Formula & Case & Method & Remark & Result \\
\hline
Si(GeH$_{3}$)(SiH$_{3}$)(OH)-SiH$_{3}$/HF$_{2}$⁻ etch reaction (SiGe cluster model, Si-Si bond breaking, aqueous) & 3 further explicit waters, etchant at 1 mol/L, associative path & r²SCAN-D4/SMD//B3LYP-D4 & this method missed its lab check; rough, as its top isn't a saddle & largest free energy barrier at 25 °C measured from the reactants or any preceding minimum 70.4 kJ/mol; decadic logarithm of the Eyring–Polanyi rate per bond in s⁻¹ at 25 °C with etchant at 1 mol dm⁻³ 0.5 \\
the aqueous cleavage of the Si-O bond of SiF3-OSiH3 (a cluster model of SiO2) by NH2O⁻ & 3 further explicit waters, etchant at 1 mol/L, associative path & r²SCAN-D4/SMD//B3LYP-D4 & this method missed its lab check & largest free energy barrier at 25 °C measured from the reactants or any preceding minimum 52.9 kJ/mol; decadic logarithm of the Eyring–Polanyi rate per bond in s⁻¹ at 25 °C with etchant at 1 mol dm⁻³ 3.5 \\
aq. HO$_{2}$⁻ oxidation of SiF$_{3}$-SiH$_{3}$ (Si-Si bond, Si cluster model) & 3 further explicit waters, etchant at 1 mol/L, multistep oxidation & PBE0-D3(BJ)/SMD//B3LYP-D4 & this method missed its lab check & largest free energy barrier at 25 °C measured from the reactants or any preceding minimum 62.5 kJ/mol; decadic logarithm of the Eyring–Polanyi rate per bond in s⁻¹ at 25 °C with etchant at 1 mol dm⁻³ 1.8 \\
aqueous cleavage of the Si-O bond of Si(OH)2F-OSi(OH)3 (a cluster model of SiO2) by water (helped by acetic acid) & 3 further explicit waters, etchant at 1 mol/L, an alternative to the lowest path found, associative path & PBE0-D3(BJ)/SMD//B3LYP-D4 & this method missed its lab check & largest free energy barrier at 25 °C measured from the reactants or any preceding minimum 69.8 kJ/mol \\
the aqueous cleavage of the Si-O bond of Si(C2H5)(OH)2-OSiH3 (a cluster model of a low-k film or a silane's monolayer) by HF with H3O⁺ & 3 further explicit waters, etchant at 1 mol/L, its parts already together, associative path & r²SCAN-D4/SMD//B3LYP-D4 & this method missed its lab check & largest free energy barrier at 25 °C measured from the reactants or any preceding minimum 60.6 kJ/mol; log10 of the Eyring rate constant per bond (s⁻¹) at 25 °C and 1 M preassociated etchant 2.2 \\
Ga–N bond cleavage in GaCl$_{2}$(H$_{2}$O)-NH$_{2}$ (a cluster model of GaN) by OH⁻ in aqueous solution & 3 further explicit waters, etchant at 1 mol/L, hydrolysis & ωB97M-V/C-PCM//B3LYP-D4 & this method missed its lab check; the metal has fewer neighbors than in many solids, so may react far more easily than its film; the metal may hold too few waters; ωB97M-V's barriers on metals are below measured ones & largest free energy barrier at 25 °C measured from the reactants or any preceding minimum 26.5 kJ/mol; decadic logarithm of the Eyring–Polanyi rate per bond in s⁻¹ at 25 °C with etchant at 1 mol dm⁻³ 8.2 \\
aqueous cleavage of the Si-O bond of Si(OSi(OH)3)2(OH)-OSi(OH)3 (a cluster model of SiO2) by OH⁻ & 3 further explicit waters, etchant at 1 mol/L, an alternative to the lowest path found, associative path & ωB97M-V/SMD//B3LYP-D4 & this method missed its lab check & largest free energy barrier at 25 °C measured from the reactants or any preceding minimum 72.3 kJ/mol \\
aqueous Si–Si hydrolysis of the silicon model cluster Si(SiH$_{3}$)$_{2}$(OH)–SiH$_{3}$ & 6 further explicit waters, in pure water, associative path & LC-ωPBE-D3(BJ)/SMD//B3LYP-D4 & this method missed its lab check & largest free energy barrier at 25 °C measured from the reactants or any preceding minimum 104.3 kJ/mol; log10 of the reaction rate per bond in 1/s from the Eyring equation for pure water at 25 °C -5.5 \\
aqueous reaction of HCl with Ti(OH)$_{3}$-NH$_{2}$ (a model cluster for the oxidised surface of titanium nitride) that breaks the Ti–N bond & 3 further explicit waters, etchant at 1 mol/L, its parts already together, a path on which the metal first binds the new group & PBE0-D3(BJ)/SMD//B3LYP-D4 & this method missed its lab check; a lower path may exist; the metal has fewer neighbors than in many solids, so may react far more easily than its film; the metal may hold too few waters; ωB97M-V's barriers on metals are below measured ones & largest free energy barrier at 25 °C measured from the reactants or any preceding minimum 101.5 kJ/mol; log10 of the Eyring rate constant per bond (s⁻¹) at 25 °C and 1 M preassociated etchant -5.0 \\
aqueous cleavage of the Si-C bond of Si(OH)3-CH2OH (a cluster model of a low-k film, as made or after a plasma) by acid hydrolysis with H3O⁺ & 3 further explicit waters, etchant at 1 mol/L, dissociative path & r²SCAN-D4/SMD//B3LYP-D4 & this method missed its lab check; probably too high, as the hydronium must stay beside the bond & largest free energy barrier at 25 °C measured from the reactants or any preceding minimum 167.1 kJ/mol; decadic logarithm of the Eyring–Polanyi rate per bond in s⁻¹ at 25 °C with etchant at 1 mol dm⁻³ -16.5 \\
Si–O bond cleavage in SiF$_{3}$-OSi(OH)$_{3}$ (a cluster model of SiO$_{2}$) by H$_{2}$SO$_{4}$ in aqueous solution & 3 further explicit waters, etchant at 1 mol/L, its parts already together, an alternative to the lowest path found, associative path & PBE0-D3(BJ)/SMD//B3LYP-D4 & this method missed its lab check; rough, as a constrained structure stands in for a saddle & largest free energy barrier at 25 °C measured from the reactants or any preceding minimum 60.5 kJ/mol \\
hydrolysis of the Si–C bond in Si(OH)F$_{2}$-CH$_{2}$SiH$_{3}$ (a cluster model of SiC or SiCO) by water in aqueous solution & 3 further explicit waters, in pure water, an alternative to the lowest path found, associative path & DLPNO-CCSD(T)/CBS//B3LYP-D4 plus ωB97M-V/SMD solvation & this method missed its lab check & largest free energy barrier at 25 °C measured from the reactants or any preceding minimum 175.8 kJ/mol \\